As on Si's site next to interstitial O in 4H-SiC (P63mc) (4H polytype, charge 0, spin 1/2, on the quasi-cubic site of Si, about C1 symmetry, nucleus: C with 4 Si at 1.89 Å, 3.51 Å from the atom with the most spin) was studied in HSE06 (remark: this charge is never the stable one; probably depends on the cell's size), where its A_iso(¹³C) equals 33.4 MHz, its axial component b of the carbon-13 hyperfine tensor (A∥ = a + 2b) equals -0.05 MHz, its net spin within the atom's Voronoi cell equals 0.006 electrons and its atomic s spin population ρs (PAW sphere) equals 0.004 electrons.
Within PBEsol on HSE06 geometries, the complex formed by a substitutional boron atom and a monovacancy in C (Fd-3m) (charge -1, spin 1, about C3v symmetry, nucleus: C with 4 C at 1.54 to 1.56 Å, 2.46 Å from the atom with the most spin, mean of 3 alike) is found to have an A_iso(¹³C) of 12.3 MHz, an axial component b of the carbon-13 hyperfine tensor (A∥ = a + 2b) of 1.83 MHz and a net spin within the atom's Voronoi cell of 0.028 electrons.